Simulation summary

When the 99Ru nuclear gamma resonance (NGR) spectrum of hexagonal Sc-Ru-Pd-Ga compound Sc3Ru2PdGa3 (space group #189) is calculated with r2SCAN meta-GGA, the isomer shift at Ru nuclei with respect to a metallic Ru absorber is -0.08 mm/s, the eQV_zz(Ru) is 0.45 mm/s, the principal component of the electric field gradient at the ruthenium site is 5.80 ×10²¹ V/m² and the electric field gradient asymmetry η at the ruthenium nucleus is 0.00.
We ran r2SCAN meta-GGA on the 99Ru nuclear gamma resonance (NGR) spectrum of tetragonal Hf-Co-Ru compound Hf3Co2Ru (space group #123) and found that its isomer shift at Ru nuclei with respect to a metallic Ru absorber is -0.03 mm/s, its eQV_zz(Ru) is 0.01 mm/s, its principal component of the electric field gradient at the ruthenium site is 0.193 ×10²¹ V/m² and its electric field gradient asymmetry η at the ruthenium nucleus is 0.00.
When the 99Ru nuclear gamma resonance (NGR) spectrum of hexagonal Zr-Ru-Ga compound Zr2RuGa3 (space group #194) is calculated with r2SCAN meta-GGA, the isomer shift at Ru nuclei with respect to a metallic Ru absorber is -0.29 mm/s, the eQV_zz(Ru) is 0.37 mm/s, the principal component of the electric field gradient at the ruthenium site is 4.82 ×10²¹ V/m² and the electric field gradient asymmetry η at the ruthenium nucleus is 0.00.
When the 99Ru Mössbauer spectrum of HgRuBr6 (space group C2/m) is calculated with r²SCAN+rVV10, the isomer shift at Ru nuclei with respect to a metallic Ru absorber is -0.46 mm/s, the eQV_zz(Ru) is 0.95 mm/s, the principal component of the electric field gradient at the ruthenium site is 12.2 ×10²¹ V/m² and the electric field gradient asymmetry η at the ruthenium nucleus is 0.03.